Calculated properties

Compound & Symmetry & Case & Theory & Lowest zone-centre optic mode frequency (negative when imaginary) [cm-1] \\
\hline
Ba3Ti2S7 & I4/mmm & at 1 GPa & r²SCAN & -98.46 \\